DFT results

| crystal | system | functional | remark | result |
|---|---|---|---|---|
| added P atom in a-Ta50N32O18 | starting positions at the largest voids, after relaxation, mean over sites | r2SCAN | this method missed its lab check; a learned potential made the glass; a lower path may be missing; the glass settled further at some sites; single hops understate the barrier to diffusion | min E_m (single hop) 1.77 eV; solution energy at the saddle point of the lowest-barrier hop, relative to bulk P 0.89 eV |
| added Ta atom in a-Ti38B25N37 | starting positions at the largest voids, after relaxation, mean over sites | PBEsol on r2SCAN geometries | the same calculation in r2SCAN missed its lab check; a learned potential made the glass; the glass settled further at some sites; single hops understate the barrier to diffusion | min E_m (single hop) 2.57 eV; solution energy at the saddle point of the lowest-barrier hop, relative to bulk Ta 1.81 eV |
| added Sb atom in a-Ru50Ta50 | starting positions at the largest voids, after relaxation, mean over sites | r2SCAN | this method missed its lab check; a learned potential made the glass; single hops understate the barrier to diffusion | min E_m (single hop) 1.67 eV |
| added Bi atom in a-TiSi | starting positions at the largest voids, after relaxation, mean over sites | RPBE on r2SCAN geometries | the same calculation in r2SCAN missed its lab check; a learned potential made the glass; single hops understate the barrier to diffusion | min E_m (single hop) 1.73 eV; solution energy at the saddle point of the lowest-barrier hop, relative to bulk Bi 3.45 eV |
| added Ti atom in a-Ni60Nb40 | starting positions at the largest voids, after relaxation, mean over sites | PBEsol on r2SCAN geometries | the same calculation in r2SCAN missed its lab check; a learned potential made the glass; single hops understate the barrier to diffusion | min E_m (single hop) 1.29 eV |
| an extra Ga atom in amorphous Ru72B28 | relaxed from the largest voids, mean over sites | r2SCAN | this method missed its lab check; a learned potential made the glass; other atoms move most in some hops; single hops understate the barrier to diffusion | min E_m (single hop) 1.63 eV |
| added La atom in a-Ru46W28N26 | starting positions at the largest voids, after relaxation, mean over sites | PBEsol on r2SCAN geometries | the same calculation in r2SCAN missed its lab check; a learned potential made the glass; a lower path may be missing; single hops understate the barrier to diffusion | min E_m (single hop) 3.31 eV |